Calculated properties

With OFR2, we obtain for Lu$_{5}$ScRu$_{4}$Al$_{2}$ (space group I4/mmm, #139) (remark: doubtful: it includes the strain energy of another functional's geometry) a mixing enthalpy with respect to P4/mmm Sc$_{3}$Ru$_{2}$Al and P4/mmm Lu$_{3}$Ru$_{2}$Al of 12.12 meV/atom.